DFT results

δ-niobium nitride by LDA → average band velocity magnitude at E_F 9.233 10⁵ m/s
CdSnSbBi (R3m) by r2SCAN (remark: doubtful) → average band velocity magnitude at E_F 8.251 10⁵ m/s
L1₁-ordered PtCu, on the lattice of NiPt by PBE → average band velocity magnitude at E_F 7.521 10⁵ m/s
Ni2NH (P-4m2), at 8 GPa by PBE → average band velocity magnitude at E_F 1.850 10⁵ m/s
ThSi2 (Fm-3m) by LDA (remark: doubtful) → average band velocity magnitude at E_F 6.900 10⁵ m/s
Ag2CuAl (P3m1) by PBEsol (remark: doubtful) → average band velocity magnitude at E_F 9.290 10⁵ m/s
GaInNSb (R3m) by PBE (remark: doubtful) → average band velocity magnitude at E_F 4.454 10⁵ m/s
TiRh2Mn (Fm-3m) by PBE (remark: doubtful) → average band velocity magnitude at E_F 3.513 10⁵ m/s